DFT results

With r²SCANh, we obtain for wurtz-stannite Li2CdGeO4 a formation energy per atom of -1.95 eV per atom.
With r²SCAN+rVV10, we obtain for MgAlCrS4 (Imma) a formation energy per atom of -1.33 eV per atom.
With DFT-r2SCAN, we obtain for Ti4Cd2O (C2/m) a formation energy per atom of -0.80 eV per atom.
With DFT-r2SCAN, we obtain for cubic Laves phase LuCo2 (Fd-3m) a formation energy per atom of -0.20 eV per atom.
With DFT-r2SCAN, we obtain for Ni7PdSi8 (P-1) a formation energy per atom of -0.46 eV per atom.
Calculations on Pd3Bi2S2 (C2/m) with r²SCAN+rVV10 yield a formation energy per atom of -0.39 eV per atom.
Calculations on lead tetraborate (Pmn2_1) with DFT-HSE06 yield a formation energy per atom of -2.33 eV per atom. In experiments on it, the formation enthalpy is -2858 kJ/mol, or -2.468 eV/atom (298 K).
With r²SCAN+rVV10, we obtain for ordered Mg0.25Cd0.5Zn0.25S (I-4) a formation energy per atom of -1.04 eV per atom.
Calculations on RhSnS (P2_1/c) with DFT-r2SCAN yield a formation energy per atom of -0.61 eV per atom.
Calculations on LuGaBr (P-3m1) with DFT-r2SCAN yield a formation energy per atom of -1.28 eV per atom.
Calculations on Sc4Sb3Te (Cmmm) with DFT-r2SCAN yield a formation energy per atom of -1.19 eV per atom.
With r²SCAN+U, we obtain for Na2Ni3O5 (P-1) a formation energy per atom of -1.23 eV per atom.